ωB97M-V/SMD//B3LYP-D4 gives the aqueous cleavage of the Si-N bond of SiCl(OH)2-NHSiH3 (a cluster model of nitride with leftover Cl) by water (helped by NH3) (plus 3 explicit H2O, etchant conc. 1 M, proceeding associatively) (remark: this method missed its lab check) an electronic energy of the product complex relative to the isolated reactants of -90.6 kJ/mol.
r²SCAN molecular dynamics gives one impact of a neutral 25 eV Ar atom on Si(111), with one CH3 on each top Si atom (incident along the normal, on a line that passes 1.03 Å from H 2.3 Å above the top and 1.30 Å from H 2.3 Å above the top, slab at 0 K, depths below the host's highest atom, negative above it) (remark: one trajectory, not a mean) a projectile depth d(t = 416.4 fs) of 1.67 Å.